Within r2SCAN meta-GGA, GaAlBSb₃ (Cm) is found to have a polycrystalline transverse sound velocity of 2.892 km s⁻¹ and a θD^el of 325.2 K.
V2CrMo (P4/mmm) (on the lattice of V2CrMn) was studied in r2SCAN meta-GGA, where its polycrystalline transverse sound velocity equals 3.328 km s⁻¹ and its θD^el equals 490.0 K.
BaSiOSe₂ (P2₁2₁2₁) was studied in r2SCAN meta-GGA, where its polycrystalline transverse sound velocity equals 1.964 km s⁻¹ and its θD^el equals 220.8 K.
Within HSE06 hybrid DFT, HgCd₂SSe₂ (Cm) is found to have a polycrystalline transverse sound velocity of 1.676 km s⁻¹ and a θD^el of 185.0 K.
Within PET-MAD-S 1.6 (machine-learned potential), Na₂TlInBr₄ (Imma) is found to have a polycrystalline transverse sound velocity of 1.447 km s⁻¹ and a θD^el of 152.5 K.
Sc2MnPt9 (I4/mmm) (I4/mmm order with 67% unlike pairs) was studied in PET-OMat-S (machine-learned potential) (remark: not the ground state), where its polycrystalline transverse sound velocity equals 2.149 km s⁻¹ and its θD^el equals 285.0 K.
Within PET-OMat-S (machine-learned potential), Ti₃TaAl₂N₂ (P6̄m2) is found to have a polycrystalline transverse sound velocity of 4.130 km s⁻¹ and a θD^el of 571.6 K.
Within DFT (PBEsol), Ga₄P₃Bi (I4̄2m) is found to have a polycrystalline transverse sound velocity of 2.821 km s⁻¹ and a θD^el of 330.4 K.